DFT results

PBEsol predicts that PuCo2Si2 (Fmmm) (+1.5% uniaxial strain along [100]) has a calculated Eg of 0.00 eV.

TASK gives Na₂Bi₂O₂SSe (P4mm, #99) a calculated minimum direct band gap of 2.462 eV.

r2SCAN predicts that InGaWO₆ (P-31c, #163) (ε_[0001] = -1.5%, uniaxial) has a volume per atom of 11.4 Å^3/atom.

PET-OMat-S (machine-learned potential) predicts that Zr₅Pt₄Au (P4/mmm, #123) (remark: doubtful: the cell is unstable against strain in DFT) has a C11 of 103.7 GPa, a C12 of 155.8 GPa, a C13 of 149.6 GPa, a C33 of 215.0 GPa and a C44 of 56.03 GPa.

PET-MAD-S 1.6+D3(BJ) (machine-learned potential) predicts that C₁₄H₁₂F₁₂I₂N₂ (P-1, #2) (at 6 GPa) has a lowest zone-center optical phonon frequency (negative if imaginary) of 53.09 cm^-1.

LDA gives Ti₂Pt₃Ni₃ (Pmmm, #47) (ε_[010] = +1%, uniaxial) a calculated Eg of 0.00 eV.

r2SCAN predicts that CdHfF₆ (P4/mmm, #123) (P4/mmm-type order, 33% pairs of dissimilar atoms) has a volume per atom of 19.5 Å^3/atom.

r2SCAN+rVV10 gives C6H18Cr2N12 (R-3) (at 1 GPa) an a of 10.90 Å, a length of lattice vector c of 10.57 Å, a crystal density of 1.661 g/cc, a mean NN distance of 1.120 Å, a minimum first-shell distance around Cr of 2.036 Å and a distance from chromium to the furthest atom in its first coordination sphere of 2.079 Å.

HSE06+D3(BJ) predicts that C₃H₅NTe₂ (P-1, #2) has a volume per atom of 14.5 Å^3/atom.

HSE06+BSE gives cubic SrTiO₃ (Pm-3m, #221) a median photon energy of the optical transitions of 5.878 eV.

r2SCAN+rVV10 predicts that Sr₃MnFeO₇ (Cmmm, #65) has a magnetic moment of 0.58 μB per atom.

PBEsol gives FeCo₂Zn (Fm-3m, #225) a magnetic moment of 1.19 μB per atom.

r2SCAN+D3(BJ) predicts that Al₂CF₂ (R-3m, #166) has a crystal density of 3.345 g/cc, a mean NN distance of 2.030 Å, an a of 2.970 Å, a length of lattice vector c of 20.28 Å and an average of the 6 shortest interatomic distances from the Al site of 2.037 Å.

optPBE-vdW gives PbGe₉ (I-4m2, #119) ((100) in-plane biaxial strain of +1%, no out-of-plane cell relaxation) a density of states within about 0.2 eV of the Fermi energy of 0.096 states/eV per atom.

PBEsol predicts that Al₇AsSb₆ (I-4m2, #119) has a direction-averaged hole mass mh (harmonic mean) of 0.186 mₑ.

HISS predicts that Sr₂ZrSnO₆ (Fm-3m, #225) has a calculated minimum direct band gap of 6.900 eV.

PBEsol predicts that RbNiO₆I (P312, #149) has a threshold energy for strong absorption (10 per micrometer) of 1.531 eV, a refractive index at 589 nm of 2.521 and an absorption index k at 193 nm of 0.145.

HSE06+D3 predicts that ScI₃ (P6₃/m, #176) (initial space group P63/m) has a calculated minimum direct band gap of 2.747 eV.

r2SCAN gives SrMg₂Ag₄ (I4/mmm, #139) (ε_[110] = +2%, uniaxial) an average lateral strain of -0.584 %.

optB88-vdW gives Ge2ZrF8 (C2/m) a calculated Eg of 4.27 eV.

SevenNet-l3i5 (machine-learned potential) predicts that CoPd (R-3m, #166) (at 6 GPa) has a volume per atom of 13.1 Å^3/atom.

LAK predicts that La₂Pt₃ZnSn₄ (P-4m2, #115) (remark: doubtful: it includes the strain energy of another functional's geometry) has a ΔHf of -0.82 eV/atom.

TM gives Na₂SeCl₂Br₄ (I4/m, #87) (remark: doubtful) a direction-averaged hole mass mh (harmonic mean) of 1.099 mₑ.

HSE12s gives uzonite (As₄S₅) a calculated minimum direct band gap of 2.941 eV.